antipolar Pbca HfO₂ (210) slab in vacuum (8 cation layers), hkl in the 10.0 × 5.2 × 5.0 Å cell setting, 3 H₂O/73 Å² adsorbed on each face; r2SCAN+rVV10 (remark: this method missed its lab check); surface energy (mean of both faces, relative to the crystal and free H2O at 0 K) 0.69 J/m2; energy change from the bare film (per H2O taken up, negative if favorable) -2.084 eV
freestanding (110)-oriented film of GeO₂ in the α-PbO₂ structure (Pbcn, 8 cation layers thick), indices defined for lattice constants 4.3, 5.3, 4.8 Å, nothing adsorbed; LDA on r2SCAN+rVV10 geometries (remark: not checked against measurements); surface energy (mean of both faces) 1.53 J/m2; energy relative to the bulk rutile (P42/mnm) phase 287.1 meV per cation; energy of the crystal that it was cut from relative to the bulk rutile (P42/mnm) phase 91.3 meV per cation; magnitude of the difference between its faces' vacuum levels 0.00 eV